gas-phase addition of HBr to WOCl<sub>4</sub> to form W(OH)BrCl<sub>4</sub> / ωB97M-V//ωB97X-D3(BJ) / Eckart tunneling correction factor for the highest transition state at 100 °C: 3.9 / Eckart tunneling correction factor for the highest transition state at 200 °C: 2.2 / Eckart tunneling correction factor for the highest transition state at 300 °C: 1.7 / Eckart tunneling correction factor for the highest transition state at 400 °C: 1.5
SiO2 on Si0.5Ge0.5(001) strained to Si, Si dangling bond (backed by two Si and one Ge, a centre of the Pb family) near the interface, 0.9 Å into the Si0.5Ge0.5 from interface 1, total charge 0, reaction: Si• + HCl → Si-Cl + H / RPBE (remark: one path at one site in one model; a route with other bond changes is lower; the released atom ends up bonded, not free; not checked against measurements) / forward activation energy: 0.65 eV
the gas-phase dissociative ionization e⁻ + SbH2(NEt2) → SbH(NEt2) + H⁺ + 2 e⁻ / ωB97M-V//ωB97X-D3(BJ) (remark: not checked against measurements) / thermodynamic energy threshold E<sub>thr</sub> at 0 K: 16.07 eV
RhAl (No. 221), Co<sub>Rh</sub> / optB86b-vdW on r2SCAN geometries / μ(Co): 0 μ_B
alpha-Al2O3 (R-3c), Ir on Al's site, charge +3, spin 3/2, about C3 symmetry, nucleus: Al with 6 O at 1.78 to 2.15 Å, 2.79 Å from the atom with the most spin / r2SCAN on HSE06 geometries / ²⁷Al C<sub>Q</sub>: 12.3 MHz / spin density integrated over the atom's Voronoi cell: 0.002 electrons
interstitial H atom near the interface of a HfO<sub>2</sub> layer on Ge(001), 3.8 Å into the amorphous HfO2 from interface 1, the upper (001) face of Ge against HfO2, bonded to 1 O at charge +1, bonded to 3 Hf at charge -1, Fermi level at the VBM of Ge, against H2 molecules / HSE06 (remark: one site in one model; includes a wider rearrangement of the stack; its depth differs with its charge; not checked against measurements) / formation energy (q = +1): -1.12 eV
low-density a-SiO<sub>2</sub>, reaction Si-O + HCl → Si-Cl + H-O of one molecule with one Si-O bond, for one 1.62 Å Si–O bond chosen for its low-energy transition state, attacked Si coordinated by 4 O, leaving O by 2 Si, Si–O–Si angle 123° / rev-vdW-DF2 on r2SCAN+rVV10 geometries (remark: barely checked against measurements; the glass is a bond-switching model; probably about 0.2 eV too low, to judge by coupled cluster on molecules; the attacked bond doesn't fully break) / E(TS) − E(free molecule) − E(empty glass): 0.55 eV / energy barrier relative to the most stable pre-reaction complex at the bond: 0.89 eV
cubic In<sub>2</sub>O<sub>3</sub>, (Zr<sub>In</sub> + F<sub>i</sub>) complex, charge +1, spin 1/2, on the In site with 6 O at a mean 2.19 Å, about C1 symmetry, nucleus: In with 6 O at 2.09 to 2.23 Å, 2.13 Å from the atom with the most spin / HSE06 (remark: a lower, rearranged state exists; the isotropic part lacks core polarization) / smallest-magnitude principal value of the ¹¹⁵In hyperfine tensor: -92.3 MHz / A(¹¹⁵In) principal value (second largest in magnitude): -94.7 MHz / ¹¹⁵In hyperfine A-tensor eigenvalue with the largest absolute value: -100 MHz
MgZn3Se4 (P-43m), interstitial Si, an ordered alloy / r²SCAN / net atomic charge of Si from Bader analysis, defect charge state +2: 0.72 e / net atomic charge of Si from Bader analysis, defect charge state +1: 0.65 e / net atomic charge of Si from Bader analysis, defect charge state 0: 0.38 e / net atomic charge of Si from Bader analysis, defect charge state -1: 0.09 e
amorphous oxide of In and Zn in the atomic ratio 2:1, O atom (bonded to 2 In and 1 Zn; 2.95 Å from the defect) at interstitial H (charge -1; as H on metal; nearest metals In at 1.8 Å, In at 1.9 Å, Zn at 2.6 Å, In at 3.2 Å and Zn at 3.5 Å) / r²SCAN (remark: such values missed their lab check; a learned potential made the glass; usually not the lowest form at this charge) / ¹⁷O quadrupole coupling constant (C_Q): 3.56 MHz / electric-field-gradient (EFG) asymmetry η: 0.59
Ca-doped InP (F-43m, 6.25% of In sites substituted, 1.2×10²¹ cm⁻³), periodically arranged neutral impurities, cell dimensions from r2SCAN+rVV10 for the undoped crystal, no spin-orbit interaction / TASK on r2SCAN geometries (remark: the same calculation in HSE06 missed its lab check) / calculated ΔE<sub>g</sub> on doping (host-like band edges): 0.155 eV
cubic Y<sub>2</sub>O<sub>3</sub> (No. 206), (Hf<sub>Y</sub> + V<sub>O</sub>) complex, charge 0, spin 1/2, on the Y site with 6 O at a mean 2.28 Å, about C1 symmetry, nucleus: O with 4 Y at 2.24 to 2.31 Å, 4.46 Å from the atom with the most spin / HSE06 / principal component of A(¹⁷O) with the smallest absolute value: -5.57 MHz / intermediate-magnitude principal value of the ¹⁷O hyperfine tensor: -5.64 MHz / principal component of A(¹⁷O) with the largest absolute value: -11.1 MHz / core-polarization contribution to the ¹⁷O isotropic hyperfine coupling constant: 1.13 MHz